1. Al1 Lu1 Ni1 Re1 (F-43m), neutral Lu-on-Re antisite, 32-atom cell, μi = μi(pure element): DFT (PBEsol) E_f -0.29 eV
2. ZrWN2 (P-6m2), neutral N vacancy (next to 2 W and 3 Zr), 32-atom cell, from the pure elements: DFT (PBEsol) E_f 1.77 eV
3. Ge7 Si5 Sn2 (Imm2), neutral Si-on-Sn antisite, 28-atom cell, μi = μi(pure element): DFT-LDA (remark: doubtful: it includes the strain energy of another functional's geometry) E_f 0.09 eV
4. L21 Ni2MnIn, neutral vacant In site, 32-atom cell, μi = μi(pure element): DFT (PBE) (remark: doubtful: it includes the strain energy of another functional's geometry) E_f 1.70 eV
5. C1 Nb1 Ta1 (P3m1), neutral interstitial B atom, 27-atom cell, μi = μi(pure element): LAK (remark: doubtful: it includes the strain energy of another functional's geometry) E_f 0.28 eV
6. Ga3AlP4 (Pmm2), neutral Ga vacancy (site 2 of 2), 32-atom cell, from the pure elements: PET-OMat-S (machine-learned potential) E_f 4.46 eV
7. ordered Cd0.8Hg0.2S (Cm), neutral native Hg interstitial, 30-atom cell, μi = μi(pure element): DFT (PBE) E_f 2.11 eV
8. ordered GeS0.25Te0.75 (Cm), neutral interstitial F atom, 32-atom cell, μi = μi(pure element): PET-MAD-S 1.6 (machine-learned potential) E_f -2.69 eV
9. ordered Sn0.2Si0.8C (P3m1), neutral native C interstitial, 30-atom cell, μi = μi(pure element): DFT (PBEsol) E_f 5.29 eV
10. Nb1 O4 Zr1 (P-4m2), neutral vacant Nb site, 24-atom cell, μi = μi(pure element): DFT-LDA (remark: doubtful) E_f 3.29 eV
11. Hg3 Li1 (P63/mmc), neutral Hg-on-Li antisite, Hg-rich limit, 24-atom supercell: DFT (PBEsol) E_f 0.24 eV
12. Sn4Ge7Si (P3m1), neutral Sn vacancy (site 3 of 4), 36-atom cell, from the pure elements: PET-OMAD-S (machine-learned potential) E_f 2.03 eV